amorphous Ga-Zn-O with Ga:Zn = 1:2, O atom (bonded to 1 Ga and 3 Zn; 3.38 Å from the defect) at an O vacancy holding one H (charge +1; as H on metal; the missing O was bonded to 1 Ga and 2 Zn; nearest metals Ga at 1.8 Å, Zn at 1.9 Å, Zn at 2.6 Å, Zn at 3.4 Å and Ga at 3.4 Å)
functional: r2SCAN
remark: such values missed their lab check; a learned potential made the glass
electric quadrupole coupling constant C_Q of the O-17 nucleus: -1.52 MHz
EFG asymmetry parameter η: 0.48

amorphous In-Zn-O with In:Zn = 1:1, O atom (bonded to 1 In and 3 Zn; 2.56 Å from the defect) at an O vacancy with one H 2.3 Å away (charge -1; as H on metal; the missing O was bonded to 1 In and 3 Zn; the metals nearest to the vacant site are In at 1.5 Å, Zn at 1.7 Å, Zn at 1.9 Å, Zn at 2.4 Å and Zn at 3.4 Å)
functional: LAK on r²SCAN geometries
remark: such values missed their lab check; a learned potential made the glass; it may ionize in a larger cell; metals trap two of the electrons, and in HSE06 such forms are almost never as stable as charge +1
electric quadrupole coupling constant C_Q of the O-17 nucleus: -1.39 MHz

hexagonal La2O3, Hf–vacancy complex (Hf_La–v_La), charge -3, spin 1/2, about C1 symmetry, nucleus: La with 7 O at 2.33 to 2.75 Å, 6.8 Å from the atom with the most spin
functional: PBEsol on HSE06 geometries
remark: not fully relaxed; probably depends on the cell's size
spin density integrated over the atom's Voronoi cell: 0.006 electrons

adsorbate-free amorphous HfO2, etch step F2(g) → 2 F (together on 1 Hf), with the surface's Hf-O and O-O formed, and O-Hf parted (F2 breaking its F-F bond), 1.19 nm² surface cell
functional: RPBE//r²SCAN+rVV10
remark: not checked against measurements; one patch of a glass that a learned potential made; other bonds change too
reaction energy referenced to the separated reactants: -3.01 eV

hydroxylated rutile SnO2(110) with terminal OH at 4.7 nm⁻² and bridging OH at 4.7 nm⁻², reaction O-H* + Ga(NMe2)3 → O-Ga(NMe2)2* + HNMe2 (first ligand exchange), 1.29 nm² surface cell
functional: r²SCAN+rVV10
remark: sensitive to the slab's thickness
interatomic distance of the newly created Ga-O bond in the reaction product: 1.83 Å

ordered Mg0.5Zn0.5Se [P-4m2], Sb-for-Se substitution (Sb_Se), atomically ordered alloy
functional: r²SCAN+rVV10 with HSE06 band edges
remark: a charge may not be stable; the host's gap may be too narrow; this method missed its lab check
trap level Et − Ev (+2/+1): 0.33 eV
trap depth Ec − Et (+2/+1): 2.61 eV

splitting of CH3C(C)O* into CH3CC* and O* on Si-terminated RhSi(011) in the MnP structure type, indexed with b < a < c, precovered by 15.2 Si per square nanometre, surface cell area 1.58 nm²
functional: r²SCAN+rVV10//rev-vdW-DF2
remark: the same calculation in rev-vdW-DF2 missed its lab check on clean surfaces' barriers; the barrier may be too high, as the path starts above the reactants' lowest state; the surface itself rearranges
reverse reaction barrier with respect to separately adsorbed products: 1.92 eV

amorphous In-Ga-Zn oxide (In:Ga:Zn = 4:2:3), O atom (bonded to 2 In and 2 Zn; 2.49 Å from the defect) at an O vacancy with one H 3.5 Å away (charge -1; as H on metal; the missing O was bonded to 3 In and 1 Zn; the metals nearest to the vacant site are In at 1.9 Å, In at 2.2 Å, In at 2.2 Å, In at 2.4 Å and Zn at 2.9 Å)
functional: r2SCAN
remark: such values missed their lab check; a learned potential made the glass; it may ionize in a larger cell; metals trap two of the electrons, and in HSE06 such forms are almost never as stable as charge +1; the sign means little, as η is near 1
electric quadrupole coupling constant C_Q of the O-17 nucleus: 2.88 MHz
EFG asymmetry parameter η: 0.96

glassy TiSi2O6, one CO molecule, most favorable site in one cell, center to nearest glass atom 2.62 Å before insertion, shortest contact after insertion 2.60 Å for C–Ti
functional: r²SCAN+rVV10
remark: not checked against measurements; a learned potential made the glass; bonds of the glass change; counted from a lower form of the glass
binding energy of the dissolved species in the host (free gas as zero, negative if bound): -0.33 eV
zero-point vibrational energy (ZPVE) correction to the solution energy: 0.05 eV

w-AlN, Zn–vacancy complex (Zn_Al–v_Al), total spin moment of 2 μB in the -2 charge state and 1 μB in the -3 charge state, with a metastable structure in the -3 charge state
functional: DD-r²SCAN
remark: the pair isn't bound at some charges; such barriers missed their lab check, and real ones can be far lower
ΔEb for e⁻ capture (Marcus), initial charge state -2: 1.61 eV
activation barrier for capture of a hole at charge -3, Marcus model: 2.22 eV

reaction MoF6(g) + 2 NH3(g) → MoN(s) + 1/2 N2(g) + 6 HF(g)
functional: RPBE//rev-vdW-DF2
remark: this method missed its lab check, putting depositions too far uphill
reaction energy (electronic): 2.30 eV
reaction free energy at 200 °C with each gas at 1 bar: -0.17 eV
reaction free energy at 300 °C with each gas at 1 bar: -0.64 eV
reaction free energy at 400 °C with each gas at 1 bar: -1.11 eV

initially bare GaAs(110), after adsorbing 13.3 Cl per nm², 1.35 nm² cell
functional: rev-vdW-DF2//r²SCAN+rVV10
remark: a rebuilt layer, which a real surface needn't reach; r2SCAN+rVV10 missed its lab check on level shifts
shift of the vacuum level from the unmodified surface, relative to the potential deep in the slab: 1.44 eV